DFT results

## α-Al2O3 in R-3c, Se on O's site
hybrid DFT (HSE06) results
remark: this charge state isn't settled
shortest Se–O bond length, q = +6: 1.67 angstrom
distance of the Se atom from the lattice site, charge +6: 1.18 angstrom
shortest Se–O bond length, q = +5: 1.69 angstrom
distance of the Se atom from the lattice site, charge +5: 1.27 angstrom
shortest Se–O bond length, q = +4: 1.74 angstrom
distance of the Se atom from the lattice site, charge +4: 1.26 angstrom

## beta-Ga2O3 in C2/m, Se on O's site, on the 4i site with 3 Ga neighbours at a mean 1.91 Å
hybrid DFT (HSE06) results
remark: this charge state isn't settled
shortest Se–O bond length, q = +6: 1.70 angstrom
distance of the Se atom from the lattice site, charge +6: 1.66 angstrom
shortest Se–O bond length, q = +4: 1.78 angstrom
distance of the Se atom from the lattice site, charge +4: 0.81 angstrom
shortest Se–O bond length, q = +2: 1.84 angstrom
distance of the Se atom from the lattice site, charge +2: 0.67 angstrom